Simulation summary

- free-standing (001) slab of polar orthorhombic (Pca21) HfO2 with 6 cation layers, polarization along c, 1×2 surface cell, positive and negative polar surfaces bearing 2 OH⁻ and 2 H⁺ respectively, Be-doped (1 on Hf sites, with 1 O vacancy, per 52 Å² cell), dopants in the surface cation layer on the positive side: r²SCAN on r²SCAN+rVV10 geometries (remark: the same calculation in r2SCAN+rVV10 missed its lab check; includes a lasting rearrangement of the host; the doped film is only metastable with the dopants in the middle) segregation energy from the film's middle (negative if favorable) -1.197 eV per Be